Simulation summary

amorphous Ga-Zn oxide (Ga:Zn = 1:1), O atom (bonded to 2 Ga and 1 Zn; 3.42 Å from the defect) at an O vacancy (charge 0; the missing O was bonded to 2 Ga and 1 Zn; nearest metals Ga at 1.5 Å, Ga at 1.7 Å, Zn at 2.5 Å, Ga at 3.5 Å and Ga at 3.8 Å) by r²SCAN (remark: such values missed their lab check; a learned potential made the glass) -> ¹⁷O quadrupolar coupling constant C_Q 4.67 MHz, EFG tensor asymmetry 0.69
non-crystalline In-Zn oxide of metal composition In:Zn = 5:1, O atom (bonded to 4 In; 3.95 Å from the defect) at an O vacancy (charge 0; the missing O was bonded to 3 In; nearest metals In at 1.7 Å, In at 1.8 Å, In at 2.1 Å, In at 3.5 Å and In at 3.8 Å) by r²SCAN (remark: such values missed their lab check; a learned potential made the glass; it may ionize in a larger cell) -> ¹⁷O quadrupolar coupling constant C_Q 1.75 MHz, EFG tensor asymmetry 0.65
amorphous indium gallium zinc oxide with an atomic ratio of In:Ga:Zn = 1:1:2, O atom (bonded to 1 In, 1 Ga and 2 Zn; 2.59 Å from the defect) at an O vacancy with one H 2.4 Å away (charge -1; as H on metal; the missing O was bonded to 1 In, 1 Ga and 2 Zn; the metals nearest to the vacant site are Zn at 1.5 Å, Zn at 1.6 Å, In at 2.0 Å, Ga at 3.0 Å and Ga at 3.6 Å) by r²SCAN (remark: such values missed their lab check; a learned potential made the glass; it may ionize in a larger cell; metals trap two of the electrons, and in HSE06 such forms are almost never as stable as charge +1; includes a lasting rearrangement of the glass) -> ¹⁷O quadrupolar coupling constant C_Q 2.48 MHz, EFG tensor asymmetry 0.84
non-crystalline Ga-Zn oxide of metal composition Ga:Zn = 5:1, O atom (bonded to 2 Ga and 1 Zn; 3.18 Å from the defect) at an O vacancy holding one H (charge +1; as H on metal; the missing O was bonded to 3 Ga; nearest metals Ga at 1.7 Å, Ga at 2.3 Å, Ga at 2.5 Å, Ga at 2.9 Å and Ga at 3.3 Å) by r²SCAN (remark: such values missed their lab check; a learned potential made the glass) -> ¹⁷O quadrupolar coupling constant C_Q 6.38 MHz, EFG tensor asymmetry 0.27